Simulation summary

Q: What does MACE-MPA-0 (machine-learned potential) give for an oxygen-for-nitrogen substitution (ON) in Ge3 N4 [I-43d] (substituted fraction x = 1/16)?
A: The substitutional energy is -2.0 eV.

Q: What does PBE+D3(BJ) give for a sheet of Ga2SeS [R3m] (2 layers)?
A: The energy of cleavage is 0.3 J/m2.

Q: What does DFT (PBEsol) give for Ni3 Te2(010) surface [P2_1/m] (3.7-Å-thick slab)?
A: The DOS near E_F (about ±0.2 eV) is 0.838 states/eV per atom.

Measurements on TiO2 (rutile, P42/mnm) find an electron affinity of 3.9 eV (approximate).
Task: estimate the DFT (PBEsol) result for brookite TiO2(010) surface [Pbca] (9.2-Å-thick slab).
Answer: electron affinity χ 5.3 eV

Q: What does DFT (PBE) give for Co3 Cu1(111) surface [Pm-3m] (8.2-Å-thick slab)?
A: The E_vac − E_F is 4.9 eV.

Task: estimate the DFT-LDA result for Ge3 S1 Se1 Te1(11-20) surface [P3m1] (7.9-Å-thick slab).
Answer: ionization potential 4.9 eV

Task: estimate the DFT (PBE) result for Mg2 O8 Zr3 [P6_3mc].
Answer: lattice parameter along the a axis 6.400 Å and unit-cell edge length c 9.432 Å

Q: What does MACE-MPA-0 (machine-learned potential) give for a tin-for-antimony substitution (SnSb) in N2 Sb1 Th2 [I4/mmm] (doped at 1 in 5, biaxially strained by -2% in the (001) plane)?
A: The substitutional energy is 0.6 eV.

As measured, ScN (NaCl type, Fm-3m) has a density of 4.34 g/cm³ (298 K).
Task: estimate the DFT (PBEsol) result for layered hexagonal ScN.
Answer: volumetric mass density 3.709 g cm⁻³, average nearest-neighbor distance ⟨d_NN⟩ 2.134 Å and average distance from Sc to its 4 nearest neighbors 2.158 Å

Experimentally, SnO2 (P42/mnm) has an ionisation energy of 7.9 eV (valence band maximum relative to vacuum).
Task: estimate the DFT (PBEsol) result for the (100) surface of rutile SnO2 [P42/mnm] (7.2 Å film).
Answer: ionization potential 8.0 eV

Q: What does r2SCAN meta-GGA give for As1 Co2 I1(11-20) surface [P-6m2] (9.0-Å-thick slab) (remark: doubtful: it includes the strain energy of another functional's geometry)?
A: The γ_surf is 0.5 J/m2.

Experiment gives Fe (Im-3m) a mean surface energy of 2 J/m² (rounded value).
Q: What does MEAM (force field) give for the (001) face of ferrite (Fe) (7.1-Å-thick slab)?
A: The γ_surf is 2.5 J/m2.

Q: What does DFT-LDA give for a zinc-for-indium substitution (ZnIn) in Ga3 In1 Te4 [P3m1] (substituted fraction x = 1/4) (remark: doubtful)?
A: The DOS near E_F (about ±0.4 eV) is 0.114 states/eV per atom.

Q: What does DFT-LDA give for a 2D sheet of Ge1 Mg1 O4 Sn2 [Pm] (1 ML) (remark: doubtful)?
A: The electron affinity χ is 2.5 eV.

Q: What does DFT (PBEsol) give for Ti2Rh5Cu2Al5 [P4mm] (remark: doubtful)?
A: The highest spin moment of any atom is 0.113 Bohr magnetons.

Q: What does PBE0@PBE give for a 2D sheet of As1 Ge5 P5 Si1 (remark: doubtful)?
A: The ionization potential is 6.4 eV.